First-principles data

InGaZnO<sub>4</sub> in the amorphous phase, Ga atom (bonded to 4 O; 2.05 Å from the defect) at an O vacancy (charge +2; the missing O was bonded to 2 In, 1 Ga and 1 Zn; nearest metals Ga at 2.1 Å, In at 2.4 Å, Zn at 2.6 Å, In at 2.8 Å and Zn at 3.2 Å); LAK on r2SCAN geometries (remark: such values missed their lab check; a learned potential made the glass; includes a lasting rearrangement of the glass); ⁷¹Ga quadrupole coupling constant (C_Q) 18.9 MHz